## W2MoS3Se3 (Cm), atomically thin sheet, 2-layer-thick film
PBE+D3(BJ) results
remark: doubtful
electron affinity: 3.61 eV

## MoSeTe (P-3m1), atomically thin sheet, 3-layer-thick film
rVV10 results
calculated band gap: 0.46 eV

## In3AuSn(010) surface (Cm), 7.0 Å thick film
WC results
work function: 4.09 eV

## GaAlPAs (Pmm2), neutral phosphorus vacancy defect (site 2 of 3), 24-atom cell, chemical potentials of the pure elements
vdW-DF-cx results
remark: doubtful: it includes the strain energy of another functional's geometry
formation energy: 3.12 eV

## triclinic Mn4Al11, cobalt on the manganese site (site 1 of 2), substitution level 1/8
PBE results
net spin moment of the cell: 1.997 μB
largest spin moment on one atom: 1.488 μB

## Au3NbSe2S2 (Cmm2)
PBE results
bulk modulus: 33 GPa

## tetragonal tungsten disilicide (I4/mmm), aluminum on the silicon site, substitution level 1/18
LDA results
lattice constant a: 3.187 Å
lattice constant c: 7.820 Å
mean distance from the doped site to its 10 nearest neighbours: 2.621 Å
change in volume per atom: 0.549 %

## Mo4STe7 (Pm), atomically thin sheet, 1 layer thick
optB86b-vdW results
density of states within about 0.2 eV of the Fermi level: 0.322 states/eV per atom

## Be4TiV (F-43m), neutral Ti vacancy, 24-atom cell
PBEsol results
mean outward shift of the defect site's first shell of neighbours: -0.009 Å
largest shift of a host atom: 0.161 Å

## Cs2SnGeBr3Cl3 (Pmmm)
r2SCAN results
calculated band gap: 0.15 eV

## willemite-II silicon nitride, oxygen on the nitrogen site, substitution level 1/16
revPBE+D3(BJ) results
remark: doubtful: it includes the strain energy of another functional's geometry
substitution energy: 1.14 eV

## epsilon-molybdenum(VI) oxide, atomically thin sheet, 2-layer-thick film
LDA results
ionization energy: 8.76 eV
experiment: MoO3 (Pnma): ionisation energy = 9.5 eV

## trigonal Te (P3121), (0001) surface, 5.9 Å film
r2SCAN results
electron affinity: 5.52 eV
experiment: Te (P3121): electron affinity = 4.6 eV

## GeBi2Te4, neutral germanium vacancy defect in a sheet, +1% in-plane biaxial strain, 28-atom supercell
PBEsol results
remark: doubtful
net spin moment of the cell: 0.211 μB
largest spin moment on one atom: 0.023 μB

## Ba2F2ClI (P4mm)
PBEsol results
volume: 26.2 Å³ per atom

## Li3Al2GaO6(010) surface (C2/m), 8.5 Å thick film
PBEsol results
ionization energy: 6.07 eV

## LiCaGaAs2(11-20) surface (P3m1), 8.3 Å thick film
PET-MAD-S 1.6 (machine-learned potential) results
surface energy: 0.65 J/m²

## YScIn2Al2N6 (C2)
PBE results
density: 5.952 g/cm³
mean distance to the nearest neighbour: 2.150 Å
lattice constant a: 5.612 Å
lattice constant b: 9.529 Å
lattice constant c: 5.602 Å
β of the conventional cell: 110.9 °

## MgNi2O4 (I41/a)
mBJ results
hole mass (harmonic mean over directions): 1.906 m_e
largest spin moment on one atom: 1.038 μB

## ZrTiS4 (P21/m), (010) surface, 5.5 Å film
PBEsol results
surface energy: 0.86 J/m²

## Mg4I3Br5, atomically thin sheet
HSE06@PBE results
ionization energy: 6.91 eV

## rutile WO2 (P42/mnm), (110) surface, 7.0 Å film
PBE results
density of states within about 0.2 eV of the Fermi level: 0.424 states/eV per atom

## WO3 (P4/nmm)
PBE results
calculated widest gap near the Fermi level: 0.617 eV
calculated gap between filled and empty levels: 0.617 eV
experiment: WO3 (phase not stated): band gap = 2.7 eV (indirect, approximate)

## epsilon-TiH2 (I4/mmm), (101) surface, 10.1 Å film
PBE results
density of states within about 0.2 eV of the Fermi level: 0.517 states/eV per atom

## Ga3NAs2(100) surface (Imm2), 7.5 Å thick film
PBEsol results
surface energy: 0.61 J/m²

## lutetium tantalate (LuTaO4) (P2/c), niobium on the tantalum site, substitution level 1/4
PBE results
remark: doubtful
substitution energy: 0.54 eV

## Al2AsBi (P3m1)
PBE results
lattice constant a: 4.281 Å
lattice constant c: 7.073 Å
density: 4.997 g/cm³
mean distance to the nearest neighbour: 2.567 Å
shortest distance between two atoms: 2.499 Å

## Sn2PtS3Se3 (Cm)
HSE06@PBE results
calculated band gap: 1.61 eV

## Ga2Al2GeO8(001) surface (C2/m), 22.9 Å thick film
PBEsol results
calculated smallest direct gap: 1.508 eV

## body-centered cubic strontium
PET-MAD-S 1.6 (machine-learned potential) results
bulk modulus: 15 GPa
experiment: Sr (Fm-3m): bulk modulus = 11.8 GPa (isothermal)

## CrFe2 (P-3m1), (10-10) surface, 13.7 Å film
r2SCAN results
remark: doubtful
work function: 4.39 eV

## MoGeSi(110) surface (I4mm), 6.9 Å thick film
PBEsol results
surface energy: 2.16 J/m²